Crystal & Space group & Case & Theory & Magnetic moment [μB per atom] \\
\hline
Nb4CrN5 & I4/m & - & HSE06 & 0.27 \\
Co6 Fe1 Ni2 & - & (001) surface slab, thickness t ≈ 10 Å (ordered-cell indices) & HSE06 & 1.83 \\
Ba1 F6 V1 & R-3 & - & TASK & 0.12 \\
nickel metavanadate & C2/c & - & r²SCAN+rVV10 & 0.22 \\